DFT results

two-atom system of uncharged Pd and Pb in free space, lowest-lying state found, taken as positive with the positive pole at Pb | scalar-relativistic r²SCAN | net electric dipole at a pair distance of 0.9 Å: 1.95 D | net electric dipole at a pair distance of 1 Å: -0.14 D | net electric dipole at a pair distance of 1.1 Å: 0.35 D | net electric dipole at a pair distance of 1.2 Å: 1.70 D | net electric dipole at a pair distance of 1.3 Å: 0.50 D | net electric dipole at a pair distance of 1.4 Å: 0.00 D
gaseous BiMe2(NHMe) | PBE0-D3(BJ) | permanent electric dipole moment: 1.02 D | highest occupied molecular orbital (HOMO) energy: -6.22 eV | calculated E$_{gap}$ (HOMO-LUMO): 5.83 eV | zero-point vibrational correction: 328.4 kJ mol⁻¹ | standard entropy S° at 298 K: 408 J/(mol K) | harmonic wavenumber of the most intense infrared absorption: 2979 cm⁻¹
two-atom system of uncharged Mn and La in free space, lowest-lying state found, taken as positive with the positive pole at La | scalar-relativistic r²SCAN | net electric dipole at a pair distance of 1.3 Å: 1.10 D | net electric dipole at a pair distance of 1.4 Å: 1.19 D | net electric dipole at a pair distance of 1.5 Å: 1.30 D | net electric dipole at a pair distance of 1.6 Å: 4.02 D | net electric dipole at a pair distance of 1.8 Å: 4.30 D | net electric dipole at a pair distance of 2 Å: 2.12 D
gaseous SiH, name: silylidyne radical | ωB97M-V without VV10//ωB97X-D3(BJ) | net dipole moment: 0.02 D
gaseous MoBr3Cl | ωB97X-D3(BJ) | net dipole moment: 0.12 D
two-atom system of uncharged H and Hg in free space, lowest-lying state found, taken as positive with the positive pole at Hg | scalar-relativistic r²SCAN | net electric dipole at a pair distance of 1.3 Å: -0.54 D | net electric dipole at a pair distance of 1.4 Å: -0.36 D | net electric dipole at a pair distance of 1.5 Å: -0.18 D | net electric dipole at a pair distance of 1.6 Å: 0.00 D
gaseous HNiPr2, name: diisopropylamine | ωB97M-V without VV10//ωB97X-D3(BJ) | net dipole moment: 0.89 D | static electronic polarizability (α$_{xx}$ + α$_{yy}$ + α$_{zz}$)/3: 13.0 Å³
gaseous MoF2Cl2, name: dichlorodifluoromolybdenum | ωB97M-V without VV10//ωB97X-D3(BJ) | net dipole moment: 0.30 D
gaseous BCl2(O2CH), name: dichloro(formato)borane | ωB97M-V without VV10//ωB97X-D3(BJ) | net dipole moment: 1.83 D
gaseous Al(CH3CH(CH3)O)F2 | ωB97X-D3(BJ) | net dipole moment: 2.54 D
gaseous InC11H31OSi3, the monomer of In2(CH2SiMe3)4(OSiMe3)2 (CH2SiMe3 has SMILES C[Si](C)(C)[CH2-]), from the crystal with space group P-1, 2 formula units per primitive cell | rev-vdW-DF2 | permanent electric dipole moment (μ): 2.65 D
gaseous NO2, name: nitrogen dioxide | ωB97M-V without VV10//ωB97X-D3(BJ) | net dipole moment: 0.37 D